Calculated properties

When Rb<sub>2</sub>TeO<sub>2</sub>F<sub>4</sub> in I4/m ([001] axis strained by -2.4%, remaining dimensions unchanged) is calculated with DFT-r2SCAN, the wavenumber of the lowest-lying optical phonon at the Brillouin zone centre (negative if imaginary) is 47.10 cm⁻¹, the average high-frequency dielectric constant is 2.143, the static refractive index n(0) averaged over directions is 1.464 and the birefringence (n<sub>e</sub> − n<sub>o</sub>) is 0.043. We ran DFT-HSE06 on Ti<sub>2</sub>GeN in R-3m and found that its wavenumber of the lowest-lying optical phonon at the Brillouin zone centre (negative if imaginary) is 116.7 cm⁻¹. When Cu<sub>3</sub>Pt<sub>2</sub> in R-3m ((0001) in-plane biaxial strain of +1.2%) is calculated with DFT-r2SCAN, the wavenumber of the lowest-lying optical phonon at the Brillouin zone centre (negative if imaginary) is 47.52 cm⁻¹. When InCaSrNaBr<sub>6</sub> in R3 (lattice parameters set to NaCaCdInBr<sub>6</sub> values) is calculated with DFT-PBEsol, the wavenumber of the lowest-lying optical phonon at the Brillouin zone centre (negative if imaginary) is 37.85 cm⁻¹, the average high-frequency dielectric constant is 3.697, the static refractive index n(0) averaged over directions is 1.923 and the birefringence (n<sub>e</sub> − n<sub>o</sub>) is -0.038. When LiBrF<sub>6</sub> in R-3m is calculated with DFT-PBEsol, the wavenumber of the lowest-lying optical phonon at the Brillouin zone centre (negative if imaginary) is -111.1 cm⁻¹, the average high-frequency dielectric constant is 2.144, the static refractive index n(0) averaged over directions is 1.464 and the birefringence (n<sub>e</sub> − n<sub>o</sub>) is 0.091. We ran DFT-PBEsol on Ag<sub>2</sub>CaS<sub>4</sub> in I4<sub>1</sub>/a and found that its wavenumber of the lowest-lying optical phonon at the Brillouin zone centre (negative if imaginary) is 69.10 cm⁻¹. We ran DFT-r2SCAN on Au<sub>3</sub>Na<sub>2</sub>KP<sub>2</sub> in R-3m (+3% [1-100]/[0001] shear strain) and found that its wavenumber of the lowest-lying optical phonon at the Brillouin zone centre (negative if imaginary) is 27.71 cm⁻¹. When wurtzite ZnO in P6<sub>3</sub>mc ((10-10) in-plane biaxial strain of -2.4%) is calculated with MACE-MPA-0 (machine-learned potential), the wavenumber of the lowest-lying optical phonon at the Brillouin zone centre (negative if imaginary) is 88.06 cm⁻¹. We ran DFT-PBEsol on OsIn3 in P42/mnm and found that its wavenumber of the lowest-lying optical phonon at the Brillouin zone centre (negative if imaginary) is 48.58 cm⁻¹. When InGaBP3 in Imm2 is calculated with DFT-PBEsol, the wavenumber of the lowest-lying optical phonon at the Brillouin zone centre (negative if imaginary) is 66.52 cm⁻¹, the lattice thermal conductivity (κ<sub>xx</sub> + κ<sub>yy</sub> + κ<sub>zz</sub>)/3 at 300 K is 23.54 W m-1 K-1 and the lattice thermal conductivity (κ<sub>xx</sub> + κ<sub>yy</sub> + κ<sub>zz</sub>)/3 at 300 K with one isotope per element is 23.94 W m-1 K-1. When HfMgO<sub>3</sub> in R3c is calculated with DFT-r2SCAN, the wavenumber of the lowest-lying optical phonon at the Brillouin zone centre (negative if imaginary) is 159.9 cm⁻¹, the lattice thermal conductivity (κ<sub>xx</sub> + κ<sub>yy</sub> + κ<sub>zz</sub>)/3 at 300 K is 12.20 W m-1 K-1, the lattice thermal conductivity perpendicular to the c axis at 300 K is 11.54 W m-1 K-1 and the lattice thermal conductivity (κ<sub>xx</sub> + κ<sub>yy</sub> + κ<sub>zz</sub>)/3 at 300 K with one isotope per element is 12.30 W m-1 K-1. When InNa<sub>3</sub>P<sub>2</sub> in Ibam ((001) in-plane biaxial strain of -1%) is calculated with DFT-r2SCAN, the wavenumber of the lowest-lying optical phonon at the Brillouin zone centre (negative if imaginary) is -26.00 cm⁻¹, the average high-frequency dielectric constant is 6.638 and the static refractive index n(0) averaged over directions is 2.576. We ran DFT-r2SCAN on K3ZnF6 in #2 and found that its wavenumber of the lowest-lying optical phonon at the Brillouin zone centre (negative if imaginary) is 45.04 cm⁻¹. When Al<sub>2</sub>Mo<sub>3</sub>Nb<sub>3</sub> in Pmm2 is calculated with MACE-MPA-0 (machine-learned potential), the wavenumber of the lowest-lying optical phonon at the Brillouin zone centre (negative if imaginary) is 105.3 cm⁻¹. We ran DFT-r2SCAN on TaTl<sub>2</sub>KO<sub>4</sub> in Cm (-1.5% (001) biaxial strain, out-of-plane dimension fixed) and found that its wavenumber of the lowest-lying optical phonon at the Brillouin zone centre (negative if imaginary) is 26.47 cm⁻¹, its average high-frequency dielectric constant is 3.979 and its static refractive index n(0) averaged over directions is 1.995. When Hf<sub>5</sub>Ti<sub>2</sub>C<sub>7</sub> in R3m is calculated with DFT-PBEsol, the wavenumber of the lowest-lying optical phonon at the Brillouin zone centre (negative if imaginary) is 40.72 cm⁻¹.